Calculated properties

| formula | space group | theory | remark | result |
|---|---|---|---|---|
| Rb3KBr4F4 | Amm2 | DFT-PBEsol | - | direction-averaged hole mass mh (harmonic mean) 2.184 m₀; Hill shear modulus 8.18 GPa; Young's modulus E in the Hill approximation 21.82 GPa; highest phonon frequency at q = 0 for the cell used in the calculation 299.7 1/cm; formation energy referenced to the I4/mmm phases of KBrF and RbBrF 2.993 meV/atom; Poisson's ratio (Voigt–Reuss–Hill average) 0.333 |
| MgTiRhTl | F-43m | LAK | doubtful | direction-averaged hole mass mh (harmonic mean) 0.785 m₀ |
| Cs2AgAuTiS4 | C222 | rVV10 | - | direction-averaged hole mass mh (harmonic mean) 0.813 m₀ |
| Cs2K2H3Br | Pmmm | DFT-PBEsol | doubtful | direction-averaged hole mass mh (harmonic mean) 1.906 m₀ |
| SnPb2SiO8 | Immm | DFT-r2SCAN | - | direction-averaged hole mass mh (harmonic mean) 1.624 m₀ |
| Sr4B2O6BrCl | P3m1 | DFT-r2SCAN | - | direction-averaged hole mass mh (harmonic mean) 1.475 m₀ |
| Li2MgHgF6 | R3 | r²SCAN+SOC | - | direction-averaged hole mass mh (harmonic mean) 4.083 m₀ |
| SrCa2S3 | P-3m1 | PBEsol+SOC | - | direction-averaged hole mass mh (harmonic mean) 0.513 m₀ |
| AgLiZnTe2 | P3m1 | mBJ+SOC | - | direction-averaged hole mass mh (harmonic mean) 0.391 m₀ |
| ordered Sr0.5Ca0.5S | R-3m | DFT-r2SCAN | - | direction-averaged hole mass mh (harmonic mean) 0.542 m₀ |
| RaMg2S2O | Immm | DFT-r2SCAN | - | direction-averaged hole mass mh (harmonic mean) 0.611 m₀ |
| NaMgSb | F-43m | WC | - | direction-averaged hole mass mh (harmonic mean) 0.224 m₀; Hill shear modulus 21.23 GPa; Young's modulus E in the Hill approximation 52.85 GPa; elastic constant C11 63.52 GPa; elastic constant C12 20.06 GPa |
| Na2PbSnCl6 | R3 | DFT-r2SCAN | - | direction-averaged hole mass mh (harmonic mean) 1.575 m₀ |
| Al3P2As | Imm2 | PBEsol+D3(BJ) | - | direction-averaged hole mass mh (harmonic mean) 0.341 m₀ |
| RbBa2TaO5 | Immm | DFT-PBEsol | doubtful | direction-averaged hole mass mh (harmonic mean) 2.790 m₀ |
| LaScO2S | P4mm | TASK | - | direction-averaged hole mass mh (harmonic mean) 0.960 m₀ |
| ordered Sr0.75Ca0.25Cl2 | I4/mmm | DFT-r2SCAN | doubtful | direction-averaged hole mass mh (harmonic mean) 1.059 m₀ |
| Na3BaCa2P2Sb | Amm2 | AM05 | - | direction-averaged hole mass mh (harmonic mean) 0.388 m₀; formation energy referenced to the P-62m phases of Na3Ba3P2Sb and Na3Ca3P2Sb 10.28 meV/atom |
| NbV2Mn3Al6 | Imm2 | DFT-PBEsol | doubtful: the gap is so narrow that the bands may be inverted | direction-averaged hole mass mh (harmonic mean) 0.698 m₀ |
| Ga3AlN2P2 | Amm2 | DFT-HSE06 | - | direction-averaged hole mass mh (harmonic mean) 0.292 m₀ |
| LaMoN3 | Pmc2_1 | r²SCAN+SOC | - | direction-averaged hole mass mh (harmonic mean) 1.002 m₀ |
| Rb2K2Sr3CaP4 | Fmm2 | optB88-vdW | - | direction-averaged hole mass mh (harmonic mean) 0.868 m₀ |
| Mg2CdZnTe4 | Pmm2 | DFT (LDA) | - | direction-averaged hole mass mh (harmonic mean) 0.256 m₀ |
| Al3As2P | Imm2 | DFT-PBEsol | - | direction-averaged hole mass mh (harmonic mean) 0.270 m₀; Hill shear modulus 41.87 GPa; Young's modulus E in the Hill approximation 106.3 GPa; Poisson's ratio (Voigt–Reuss–Hill average) 0.269; Vickers hardness HV from an empirical formula 6.322 GPa |
| Cd2Mg3S2Te3 | R3m | r²SCAN+rVV10 | - | direction-averaged hole mass mh (harmonic mean) 0.381 m₀ |
| SrGeP2 | I-42d | DFT-r2SCAN | - | direction-averaged hole mass mh (harmonic mean) 0.356 m₀ |
| Rb5AuO2Te | P4/mmm | mBEEF | doubtful | direction-averaged hole mass mh (harmonic mean) 2.568 m₀ |
| Sr2MgBN3 | P4/mmm | HLE17 | - | direction-averaged hole mass mh (harmonic mean) 1.011 m₀ |
| RbMgScCl6 | P312 | DFT-r2SCAN | doubtful | direction-averaged hole mass mh (harmonic mean) 3.084 m₀ |
| Sr2SnS3 | C2/c | DFT-HSE06 | doubtful | direction-averaged hole mass mh (harmonic mean) 0.524 m₀ |
| ordered Sc0.5In0.5N | Cm | mBJ | doubtful | direction-averaged hole mass mh (harmonic mean) 2.056 m₀ |
| Cd6S5Te | Cm | DFT-PBEsol | doubtful: the gap is so narrow that the bands may be inverted | direction-averaged hole mass mh (harmonic mean) 0.195 m₀ |